DFT results

β-Mg2Si, +1.6% uniaxial strain along [111] by PBEsol+D3(BJ) => lowest optical phonon frequency at Γ (imaginary shown as negative) 279.2 cm-1
C6H4S4 in P21/c, at 1.5 GPa by PET-MAD-S 1.6+D3(BJ) (machine-learned potential) => lowest optical phonon frequency at Γ (imaginary shown as negative) -32.11 cm-1
C2H6Hg2O6S2 in C2/c, at 4.5 GPa by r²SCAN+D3(BJ) => lowest optical phonon frequency at Γ (imaginary shown as negative) 28.66 cm-1
Ga2Al5Bi7 in R3m by PET-OMat-S (machine-learned potential) => lowest optical phonon frequency at Γ (imaginary shown as negative) 19.15 cm-1
CdGa2SiO6 in R3 by MACE-MPA-0 (machine-learned potential) => lowest optical phonon frequency at Γ (imaginary shown as negative) 49.13 cm-1
Nb4Ga3Al in Pmm2 by PET-OMat-S (machine-learned potential) => lowest optical phonon frequency at Γ (imaginary shown as negative) 59.01 cm-1
Sc4SnAsTe2 in P2/m by PBEsol => lowest optical phonon frequency at Γ (imaginary shown as negative) 70.16 cm-1
Rh6Pt in C2/m by PBEsol => lowest optical phonon frequency at Γ (imaginary shown as negative) 136.9 cm-1